{"compound": "SnCdCuAgSe4", "space_group": "#82", "system": "holes", "method": "HSE06 with spin–orbit coupling", "S at carrier concentration 1e+18 cm⁻³ and T = 900 K [uV/K]": -15, "S at carrier concentration 1e+19 cm⁻³ and T = 900 K [uV/K]": 456, "S at carrier concentration 1e+20 cm⁻³ and T = 900 K [uV/K]": 295, "S at carrier concentration 1e+21 cm⁻³ and T = 900 K [uV/K]": 138}
{"compound": "full-Heusler AlNbFe2", "system": "holes", "method": "HSE06 with spin–orbit coupling", "S at carrier concentration 1e+18 cm⁻³ and T = 900 K [uV/K]": 627, "S at carrier concentration 1e+19 cm⁻³ and T = 900 K [uV/K]": 437, "S at carrier concentration 1e+20 cm⁻³ and T = 900 K [uV/K]": 253, "S at carrier concentration 1e+21 cm⁻³ and T = 900 K [uV/K]": 124}
{"compound": "CaAg2O4", "space_group": "I41/a", "system": "holes", "method": "HSE06 with spin–orbit coupling", "S at carrier concentration 1e+18 cm⁻³ and T = 900 K [uV/K]": 885, "S at carrier concentration 1e+19 cm⁻³ and T = 900 K [uV/K]": 687, "S at carrier concentration 1e+20 cm⁻³ and T = 900 K [uV/K]": 488, "S at carrier concentration 1e+21 cm⁻³ and T = 900 K [uV/K]": 291}
{"compound": "ZnNaAs", "space_group": "#129", "system": "electrons", "method": "HSE06 with spin–orbit coupling", "S at carrier concentration 1e+18 cm⁻³ and T = 900 K [uV/K]": -491, "S at carrier concentration 1e+19 cm⁻³ and T = 900 K [uV/K]": -312, "S at carrier concentration 1e+20 cm⁻³ and T = 900 K [uV/K]": -184}
{"compound": "2-manganese tetraphosphide", "system": "holes", "method": "HSE06 with spin–orbit coupling", "S at carrier concentration 1e+18 cm⁻³ and T = 900 K [uV/K]": 786, "S at carrier concentration 1e+19 cm⁻³ and T = 900 K [uV/K]": 590, "S at carrier concentration 1e+20 cm⁻³ and T = 900 K [uV/K]": 392, "S at carrier concentration 1e+21 cm⁻³ and T = 900 K [uV/K]": 201}
{"compound": "Os3MgB4", "space_group": "#63", "system": "holes", "method": "HSE06 with spin–orbit coupling", "S at carrier concentration 1e+18 cm⁻³ and T = 900 K [uV/K]": -2, "S at carrier concentration 1e+19 cm⁻³ and T = 900 K [uV/K]": -2, "S at carrier concentration 1e+20 cm⁻³ and T = 900 K [uV/K]": -3, "S at carrier concentration 1e+21 cm⁻³ and T = 900 K [uV/K]": -8}
{"compound": "SbAsTeSe2", "space_group": "#160", "system": "holes", "method": "HSE06 with spin–orbit coupling", "S at carrier concentration 1e+18 cm⁻³ and T = 900 K [uV/K]": 24}
{"compound": "Sb2Te2Se", "space_group": "R3m", "system": "holes", "method": "HSE06 with spin–orbit coupling", "S at carrier concentration 1e+18 cm⁻³ and T = 900 K [uV/K]": 38}